Calculated properties

| Crystal | Symmetry | Case | Theory | Remark | Result |
|---|---|---|---|---|---|
| HfGe2 | P6222 | (0001) surface, 11.6 Å film | HSEsol | doubtful | density of states within about 0.2 eV of the Fermi level 0.397 states/eV per atom |
| Ag1 Au1(001) surface | Imma | 12.1 Å thick | GGA-PBEsol | - | density of states within about 0.2 eV of the Fermi level 0.322 states/eV per atom |
| Hf2 Ir3 Mg1(101) surface | P4/mmm | 12.0 Å thick | HSE | - | density of states within about 0.2 eV of the Fermi level 0.295 states/eV per atom |
| Cu3 Ti1 | P6_3/mmc | - | r²SCAN | - | density of states within about 0.2 eV of the Fermi level 0.922 states/eV per atom |
| Bi1 Sc1 Zr1 | - | (001)-oriented slab, approximately 8 Å thick, indexed in the ordered unit cell, with Hf on the outermost Sc sites | mTASK | - | density of states within about 0.2 eV of the Fermi level 0.920 states/eV per atom |
| Fe1 Sb1 Zr1(11-20) surface | P6_3mc | 10.8 Å thick | HSE | - | density of states within about 0.2 eV of the Fermi level 0.410 states/eV per atom; spin polarisation near the Fermi level 2.54 %; largest spin moment on one atom 3.012 μB |
| Al4 Ba1 Pt4(101) surface | I4/m | 8.2 Å thick | GGA-PBEsol | doubtful | density of states within about 0.2 eV of the Fermi level 0.412 states/eV per atom |
| Co4PdNi | P-6m2 | (11-20) surface, 5.1 Å film | GGA-PBEsol | - | density of states within about 0.2 eV of the Fermi level 1.157 states/eV per atom; largest spin moment on one atom 1.958 μB |
| Mo3 Nb5(110) surface | P4/mmm | 9.1 Å thick | r²SCAN | - | density of states within about 0.2 eV of the Fermi level 0.875 states/eV per atom |
| As2 Ba1 O8 V1(100) surface | C2/m | 12.3 Å thick | vdW-DF2 | - | density of states within about 0.2 eV of the Fermi level 0.157 states/eV per atom; spin polarisation near the Fermi level -86.58 %; largest spin moment on one atom 0.153 μB |
| Al3 Ba1 Zn1(100) surface | I-4m2 | 6.7 Å thick | r²SCAN | - | density of states within about 0.2 eV of the Fermi level 0.624 states/eV per atom |
| Ag13 In2(100) surface | P-1 | 9.9 Å thick | r²SCAN | - | density of states within about 0.2 eV of the Fermi level 0.273 states/eV per atom |
| Cu4 Pd5 W1(110) surface | P4/mmm | 7.9 Å thick | GGA-PBEsol | - | density of states within about 0.2 eV of the Fermi level 0.755 states/eV per atom |
| HfNbTi2O8 | Cmmm | (010) surface, 10.0 Å film | GGA-PBEsol | - | density of states within about 0.2 eV of the Fermi level 0.445 states/eV per atom; spin polarisation near the Fermi level 44.12 %; largest spin moment on one atom 0.287 μB |
| Ir3 Ti4(0001) surface | P6_3/m | 11.0 Å thick | r²SCAN | - | density of states within about 0.2 eV of the Fermi level 0.922 states/eV per atom |
| Zr5Fe4Co | P4/mmm | (110) surface, 8.8 Å film | HSE | - | density of states within about 0.2 eV of the Fermi level 0.517 states/eV per atom; largest spin moment on one atom 2.933 μB |
| Ag2 Pd5 Sc1 | I4/mmm | - | r²SCAN | doubtful | density of states within about 0.2 eV of the Fermi level 0.467 states/eV per atom |
| PtAg | P-3m1 | - | N12 | - | density of states within about 0.2 eV of the Fermi level 0.662 states/eV per atom; mean Fermi velocity 5.447 10⁵ m/s |
| Au1 Pd3(100) surface | I4/mmm | 5.9 Å thick | LDA | - | density of states within about 0.2 eV of the Fermi level 1.872 states/eV per atom |
| Cu1 P2 Zr1(100) surface | P4/nmm | 8.9 Å thick | MS-B86bl | doubtful | density of states within about 0.2 eV of the Fermi level 0.360 states/eV per atom |
| Ga1 Pt2 Sc2(100) surface | Immm | 8.5 Å thick | GGA-PBEsol | - | density of states within about 0.2 eV of the Fermi level 0.738 states/eV per atom |
| In6 Pt1 Sr2(10-10) surface | P-3m1 | 11.2 Å thick | r2SCAN+SOC | doubtful | density of states within about 0.2 eV of the Fermi level 0.413 states/eV per atom |
| Ag1 Ca5(110) surface | P4/mmm | 10.7 Å thick | GGA-PBEsol | doubtful | density of states within about 0.2 eV of the Fermi level 1.094 states/eV per atom |
| Mg3 N3 W1(001) surface | Cmcm | 6.6 Å thick | r2SCAN+D3(BJ)-ATM+SOC | - | density of states within about 0.2 eV of the Fermi level 0.233 states/eV per atom |
| Mo2 Nb1 Ta1(010) surface | Cmm2 | 6.9 Å thick | HSE12 | - | density of states within about 0.2 eV of the Fermi level 0.762 states/eV per atom |
| TiAl2 | Pmmn | (100) surface, 7.7 Å film | WC | - | density of states within about 0.2 eV of the Fermi level 0.902 states/eV per atom |
| rutile molybdenum(IV) oxide(110) surface | - | 6.5 Å thick | GGA-PBEsol | - | density of states within about 0.2 eV of the Fermi level 0.656 states/eV per atom; spin polarisation near the Fermi level -2.70 %; largest spin moment on one atom 0.272 μB |
| Pt2 Rh1 Ru3 | P3m1 | - | MVS | - | density of states within about 0.2 eV of the Fermi level 1.038 states/eV per atom |
| Ru3 Sc1 Ti2(101) surface | P4/mmm | 11.7 Å thick | GGA-PBEsol | - | density of states within about 0.2 eV of the Fermi level 0.476 states/eV per atom |
| MoIr4Cu3Al4 | C2 | (100) surface, 4.1 Å film | HSE | - | density of states within about 0.2 eV of the Fermi level 0.429 states/eV per atom |
| Ba1 Ca1(100) surface | P4/nmm | 7.0 Å thick | HSE | - | density of states within about 0.2 eV of the Fermi level 1.023 states/eV per atom |
| AuSn4Sb2 | C2/m | - | vdW-DF | - | density of states within about 0.2 eV of the Fermi level 0.393 states/eV per atom |